DFT results

When the (010) surface of Au6Ag5Sn (space group C2/m) (4.4 Å film) is calculated with hybrid DFT (HSE06) (remark: doubtful), the density of states within about 0.2 eV of the Fermi level is 0.321 states/eV per atom. When a (11-20) slab of Co2NiSi3 (space group P-3m1, No. 164) (d_slab = 7.8 Å) is calculated with DFT (r2SCAN), the density of states within about 0.2 eV of the Fermi level is 0.628 states/eV per atom. When the (100) surface of HfMoGe (space group Pnma) (10.4 Å film) is calculated with rev-vdW-DF2, the density of states within about 0.2 eV of the Fermi level is 0.600 states/eV per atom. We ran SOGGA on a thin (110)-oriented layer of CaLaPdAu (around 10 Å in thickness) and found that its density of states within about 0.2 eV of the Fermi level is 0.802 states/eV per atom. When a thin (010)-oriented layer of Pd6Cu5Ge (about 13 Å thick, orientation given in the ordered crystal's axes, with platinum in place of the outermost copper) is calculated with hybrid DFT (HSE06), the density of states within about 0.2 eV of the Fermi level is 0.334 states/eV per atom. When a (001) slab of Ru4Ir4Ni (space group I4/mmm, No. 139) (d_slab = 7.5 Å) is calculated with BEEF-vdW, the density of states within about 0.2 eV of the Fermi level is 1.264 states/eV per atom. When Zr2BTe (space group P63/mmc, No. 194) is calculated with hybrid DFT (HSE06), the density of states within about 0.2 eV of the Fermi level is 0.402 states/eV per atom. When a thin (110)-oriented layer of WRu2Si (~8 Å thick, indexed on the ordered crystal's axes) is calculated with rev-vdW-DF2, the density of states within about 0.2 eV of the Fermi level is 0.756 states/eV per atom. When Ag5Cu (space group Amm2) is calculated with DFT (r2SCAN), the density of states within about 0.2 eV of the Fermi level is 0.274 states/eV per atom. When a thin (100)-oriented layer of CaPd4In2 (about 8 Å thick, orientation given in the ordered crystal's axes, with thallium in place of the outermost indium) is calculated with DFT (LDA) (remark: doubtful), the density of states within about 0.2 eV of the Fermi level is 0.444 states/eV per atom. We ran HISS+SOC on a (0001) slab of Nb4W3 (space group R-3m, No. 166) (d_slab = 13.0 Å) and found that its density of states within about 0.2 eV of the Fermi level is 0.614 states/eV per atom. When a (100) slab of LaRhNiSi2 (space group P4/nmm, No. 129) (d_slab = 6.1 Å) is calculated with vdW-DF-cx, the density of states within about 0.2 eV of the Fermi level is 0.953 states/eV per atom. When a (001) slab of Ca5Au2 (space group C2/c, No. 15) (d_slab = 7.6 Å) is calculated with DFT (r2SCAN), the density of states within about 0.2 eV of the Fermi level is 0.702 states/eV per atom. We ran hybrid DFT (HSE06) on the (100) surface of CaIrB (space group C2/m) (7.0 Å film) and found that its density of states within about 0.2 eV of the Fermi level is 0.489 states/eV per atom. When a thin (0001)-oriented layer of Co (approximately 10 Å thick, with Ir on the outermost Co sites) is calculated with MS1, the density of states within about 0.2 eV of the Fermi level is 0.914 states/eV per atom, the spin polarisation near the Fermi level is -22.14 % and the largest spin moment on one atom is 1.865 μB. When a thin (100)-oriented layer of Ta4Rh5 (film thickness ~8 Å, {110}-oriented with respect to the parent cubic axes) is calculated with DFT (PBEsol), the density of states within about 0.2 eV of the Fermi level is 0.862 states/eV per atom. When a (11-20) slab of Rh2Sn3 (space group P63/mmc, No. 194) (d_slab = 8.3 Å) is calculated with hybrid DFT (HSE06), the density of states within about 0.2 eV of the Fermi level is 0.429 states/eV per atom. We ran HSE12s on a (110) slab of Pt3Ag7 (space group Pmm2, No. 25) (d_slab = 9.2 Å) (remark: doubtful) and found that its density of states within about 0.2 eV of the Fermi level is 0.276 states/eV per atom. When a (100) slab of Mg2Ru2Sn (space group P4/mbm, No. 127) (d_slab = 9.9 Å) is calculated with rev-vdW-DF2, the density of states within about 0.2 eV of the Fermi level is 0.939 states/eV per atom. We ran DFT (LDA) on a (110) slab of Ta2Se3 (space group P21/m, No. 11) (d_slab = 11.9 Å) and found that its density of states within about 0.2 eV of the Fermi level is 0.296 states/eV per atom. When a (110) slab of Mg3Zn2In (space group P4/mmm, No. 123) (d_slab = 4.6 Å) is calculated with r2SCAN+SOC (remark: doubtful), the density of states within about 0.2 eV of the Fermi level is 0.500 states/eV per atom. We ran DFT (r2SCAN) on Au2Zn2Al (space group Cmc21, No. 36) and found that its density of states within about 0.2 eV of the Fermi level is 0.205 states/eV per atom, its shear modulus (Hill average) is 32.31 GPa, its Young's modulus (Hill average) is 87.12 GPa, its Poisson's ratio (Hill average) is 0.348, its longitudinal speed of sound in a polycrystal is 3.514 km/s and its transverse speed of sound in a polycrystal is 1.695 km/s. We ran r2SCAN+SOC on a (110) slab of CaMgLaAg (space group P4mm, No. 99) (d_slab = 8.0 Å) and found that its density of states within about 0.2 eV of the Fermi level is 0.858 states/eV per atom. We ran WC on a (10-10) slab of Co2Ga2Ge (space group P-3m1, No. 164) (d_slab = 13.7 Å) and found that its density of states within about 0.2 eV of the Fermi level is 0.764 states/eV per atom. We ran HISS on Y3PdIn2Al3 (space group P-62m, No. 189) and found that its density of states within about 0.2 eV of the Fermi level is 0.234 states/eV per atom. We ran DFT (r2SCAN) on a (100) slab of Ti3InN (space group C2/m, No. 12) (d_slab = 4.4 Å) and found that its density of states within about 0.2 eV of the Fermi level is 0.977 states/eV per atom. We ran BEEF-vdW on a (100) slab of Ca2Zn3 (space group Immm, No. 71) (d_slab = 6.6 Å) and found that its density of states within about 0.2 eV of the Fermi level is 0.674 states/eV per atom. We ran DFT (PBEsol) on a (100) slab of MoCr3Rh4 (space group I4/mmm, No. 139) (d_slab = 7.5 Å) (remark: not the ground state; doubtful) and found that its density of states within about 0.2 eV of the Fermi level is 1.244 states/eV per atom and its largest spin moment on one atom is 3.021 μB. We ran mBEEF on a (110) slab of Ba2IrO6 (space group Fm-3m, No. 225) (d_slab = 11.4 Å) and found that its density of states within about 0.2 eV of the Fermi level is 0.798 states/eV per atom. When a thin (010)-oriented layer of PdZn5 (around 12 Å in thickness) is calculated with hybrid DFT (HSE06), the density of states within about 0.2 eV of the Fermi level is 0.216 states/eV per atom. When a (10-10) slab of CuPd6AuSn4 (space group P-3m1, No. 164) (d_slab = 3.9 Å) is calculated with DFT (PBEsol), the density of states within about 0.2 eV of the Fermi level is 0.459 states/eV per atom. When a thin (110)-oriented layer of Sc2RuIr (approximately 9 Å thick, with Ag on the outermost Ir sites) is calculated with BEEF-vdW, the density of states within about 0.2 eV of the Fermi level is 0.603 states/eV per atom.